Simulation summary

At the DFT (PBEsol) level, CaIn2SiO6 (Cc) (at 8 GPa) shows an electron effective mass m* of 0.35 mₑ. According to HISS, C4H11NO2S (No. 31) has an electron effective mass m* of 1.05 mₑ. According to HSE06+D3, C3H12GaN (No. 160) has an electron effective mass m* of 2.67 mₑ. According to WC, Ge2S3Te (No. 5) (+1% strain applied along the [010] axis) has an electron effective mass m* of 0.89 mₑ. At the DFT (PBEsol) level, Cu4AlGa3Te8 (P1) (remark: doubtful: the gap is so narrow that the bands may be inverted) shows an electron effective mass m* of 0.13 mₑ. At the rSCAN level, As3Cd2CsMg2 (No. 47) shows an electron effective mass m* of 0.13 mₑ. At the rVV10 level, C14H18Ag2Cl4N2 (C2/m) (+3% biaxial strain in the (001) plane, other dimensions held) (remark: doubtful) shows an electron effective mass m* of 1.14 mₑ. According to DFT (PBEsol), Pb3SnCd2S6 (P-3m1) (remark: doubtful) has an electron effective mass m* of 0.20 mₑ. According to DFT (PBEsol), Mg4SSe4Zn (No. 1) has an electron effective mass m* of 0.18 mₑ. According to DFT (PBEsol), CaGa4O7 (C2/c) (+1.5% uniaxial strain along [010], other dimensions held) has an electron effective mass m* of 0.35 mₑ. According to HSE06 hybrid DFT, CdMgS3Zn (No. 186) has an electron effective mass m* of 0.21 mₑ. At the HSE06 hybrid DFT level, tetragonal silver thiogallate (+1.6% biaxial strain parallel to (110)) shows an electron effective mass m* of 0.19 mₑ.